Computed values

When AuRhY2 (space group Fm-3m) is calculated with PBE, the ρ_calc is 9.08 g/cm³, the formation energy ΔE_cp relative to the most competing phases is 42 meV atom⁻¹, the cohesive energy (E_coh) is 5.11 eV/atom and the density of states at the Fermi level is 0.58 per eV per atom. We ran Boltzmann equation in r²SCAN on Tl2Cu2HfS4 (space group C2/m) (temperature: 300) and found that its κ_l,avg (300 K, phonon BTE, r2SCAN) is 0.87 W/mK. When Al2NaSe3I (space group Cm) is calculated with r²SCAN+rVV10, the net magnetization is 0.00 μB/atom. We ran r²SCAN+rVV10 on Y2CaTe4 (space group P2/m) and found that its electron band mass is 0.38 m_e. When RuTaGe (space group Pnma) is calculated with r2SCAN, the ρ_calc is 12.82 g/cm³, the formation energy ΔE_cp relative to the most competing phases is 48 meV atom⁻¹, the cohesive energy (E_coh) is 6.42 eV/atom and the density of states at the Fermi level is 0.67 per eV per atom. When SrSeBr (space group P2_1/c) (gap: HSE06, wavelength: 589, thickness: 500) is calculated with r2SCAN, the theoretical Kane energy parameter of the lowest vertical band-to-band transition is 5.10 eV. When VTiN2 (space group P6_3/mmc) is calculated with r2SCAN, the highest magnetic moment on any atom is 0.84 Bohr magnetons, the spontaneous magnetization is 0.00 T, the Fermi-level spin polarization magnitude is 0.0 % and the E(lowest non-FM order) − E(FM) is -31.5 meV per magnetic atom. We ran r²SCAN+D4 on AlI2Br (space group Cmc2_1) and found that its E_form is -0.88 eV/atom.